Simulation summary

SrZrV2O8 (C2/m), electrons by HSE06 + spin-orbit coupling -> (S²σ/τ)_max at room temperature 6.0 ×10¹⁰ W/(m K² s), (S²σ/τ)_max at T = 600 K 14 ×10¹⁰ W/(m K² s), (S²σ/τ)_max at T = 900 K 19 ×10¹⁰ W/(m K² s)